When ZnO(0001)A/SrZnO<sub>2</sub>(001) is calculated with r2SCAN+rVV10 with HSE06 band edges, the VBO (film − the substrate) is -0.515 eV and the CBO (film − the substrate) is -1.85 eV.

We ran HSE06+SOC on In<sub>0.5</sub>Ga<sub>0.5</sub>P/In<sub>0.5</sub>Al<sub>0.375</sub>Ga<sub>0.125</sub>P on a (001) GaAs<sub>0.75</sub>P<sub>0.25</sub> substrate and found that its CBO (second layer − the first layer) is 0.0261 eV, its VBO (first layer − the second layer) is 0.199 eV, its computed band gap E<sub>g</sub> of the first layer is 1.97 eV and its computed band gap E<sub>g</sub> of the second layer is 2.20 eV.